crystal & space group & case & functional & remark & result \\
\hline
SbAs7O20 & P1 & - & DFT-r2SCAN & - & B$_0$ 94 GPa \\
tetragonal LiMgNi$_2$Al$_3$ & No. 107 & - & DFT-r2SCAN & - & mean atomic volume 14 A^3/atom \\
Bi2Te3 & P-3m1 & - & r²SCAN+D4 & - & total magnetic moment per atom 0.0 Bohr magnetons per atom \\
double perovskite Eu$_2$HoTaO$_6$ & - & - & DFT-r2SCAN & 4f moments left out & total magnetic moment per atom 0.0 Bohr magnetons per atom \\
Hf2SnN MAX phase & P63/mmc & - & DFT-r2SCAN & - & total magnetic moment per atom 0.0 Bohr magnetons per atom \\
monoclinic Al$_2$ZrSn$_4$O$_{13}$ & No. 10 & - & DFT-HSE06 & - & computed lowest direct bandgap 3.08 eV; computed band gap in the presence of spin-orbit coupling 3.09 eV; calculated density 5.86 g/cm³; decomposition energy ΔE$_d$ (compound minus competing phases) 42 meV/atom \\
tetragonal NaAgBeSiS$_4$ & No. 82 & - & DFT-r2SCAN & - & modulus of rigidity (G) 19 GPa; Young modulus 53 GPa \\
monoclinic Bi$_{16}$MoSb$_{15}$Te$_{47}$I & No. 8 & - & r²SCAN+rVV10 & - & mean atomic volume 34 A^3/atom \\
rhombohedral ordered Sr$_{0.5}$Ca$_{0.5}$Se & No. 166 & - & an optimally tuned hybrid with spin-orbit coupling & - & computed E$_{gap}$ 3.7 eV \\
hexagonal CoGa$_2$Al$_6$ & No. 189 & (10-10) facet, no spin & DFT-r2SCAN & - & E$_{surf}$ 0.9 J m⁻² \\
LiNiAlI6 & R3 & - & DFT-r2SCAN & - & ΔH$_f$ -0.7 eV per atom \\
tetragonal CsMg$_4$Sb$_3$ & No. 123 & - & r²SCAN+rVV10 & - & ΔH$_f$ -0.6 eV per atom \\
trigonal Li$_6$Zn$_2$P & No. 164 & (01-11) facet & DFT-r2SCAN & perhaps lowered by a distortion & E$_{surf}$ 0.6 J m⁻² \\
orthorhombic ZrTi$_2$O$_6$ & No. 62 & - & DFT-r2SCAN & - & total magnetic moment per atom 0.0 Bohr magnetons per atom \\
monoclinic K$_3$NaZn$_{12}$O$_{14}$ & No. 6 & - & DFT-HSE06 & - & computed lowest direct bandgap 2.39 eV \\
cubic TiFeIrGa & No. 216 & - & r²SCAN+rVV10 & - & modulus of rigidity (G) 125 GPa; Young modulus 313 GPa \\
tetragonal Ba$_2$PbHf$_2$O$_7$ & No. 129 & - & DFT-HSE06 & - & computed lowest direct bandgap 3.75 eV \\
Sc2HfN3 & P4/nmm & - & LAK & - & calculated density 7.37 g/cm³; DOS at the Fermi level 0.16 per eV per atom \\
orthorhombic TaNiPt & No. 40 & - & DFT-r2SCAN & - & total magnetic moment per atom 0.0 Bohr magnetons per atom \\
ScSbO4 & Pnc2 & - & r²SCAN+rVV10 & - & m$_e$* 0.54 m_0 \\
gersdorffite-P213 (nickel arsenic sulfide) & - & - & DFT-r2SCAN & the magnetic order is undecided & maximum local magnetic moment 0.51 μ_B; saturation magnetisation μ_0M_s 0.14 T; magnitude of the spin polarisation of the Fermi-level density of states 48 %; magnetic energy difference ΔE = E$_{other}$ − E$_{FM}$ (lowest-energy other order) 1 meV per magnetic atom \\
monoclinic AgNb$_3$O$_8$ & No. 15 & - & DFT-r2SCAN & - & calculated density 5.67 g/cm³; decomposition energy ΔE$_d$ (compound minus competing phases) 0 meV/atom; energy of cohesion 6.30 eV per atom \\
antifluorite lithium telluride & No. 225 & (111) facet, against: InP & HSE06, as a correction to r²SCAN+rVV10 & - & IP (HSE06) 4.85 eV; HSE06 electron affinity 1.66 eV \\
hexagonal Fe$_6$GeTe$_3$ & No. 176 & - & DFT-r2SCAN & - & maximum local magnetic moment 2.76 μ_B; saturation magnetisation μ_0M_s 0.97 T; magnitude of the spin polarisation of the Fermi-level density of states 20 %; magnetic energy difference ΔE = E$_{other}$ − E$_{FM}$ (lowest-energy other order) 5 meV per magnetic atom \\
tetragonal TaGa$_2$Al & No. 139 & (112) facet & DFT-r2SCAN & - & r²SCAN adsorption energy E$_{ads}$ of molecularly adsorbed CH$_4$ -0.11 eV \\
rhombohedral Ca$_2$HfTiO$_6$ & No. 146 & - & DFT-r2SCAN & - & ΔH$_f$ -3.5 eV per atom \\
orthorhombic Pb$_2$TiO$_6$ & No. 60 & - & r²SCAN+rVV10 & - & modulus of rigidity (G) 61 GPa; Young modulus 162 GPa \\
monoclinic Se$_5$S & No. 5 & - & r²SCAN+rVV10 & - & modulus of rigidity (G) 11 GPa; Young modulus 27 GPa \\
tetragonal Pt$_5$InSi & No. 123 & (111) facet & DFT-r2SCAN & - & WF 4.9 eV \\
SrY11Zn2S10 & C2/m & - & DFT-r2SCAN & - & mean atomic volume 22 A^3/atom \\
monoclinic Bi$_2$BeTa$_2$O$_9$ & No. 9 & - & DFT-r2SCAN & - & B$_0$ 120 GPa \\
Ba6IrGa2 & P-62m & (10-10) surface & DFT-r2SCAN & - & E$_{surf}$ 0.4 J m⁻² \\